Q: What does DFT-r2SCAN give for La₁₅ReO₁₆Se₄S₈ (Pmm2)?
A: The volume is 20.4 Å³/atom.